## Cr2PBr2I (space group Pmm2), spins ferromagnetic
r2SCAN+rVV10 results
formation energy: -0.67 eV/atom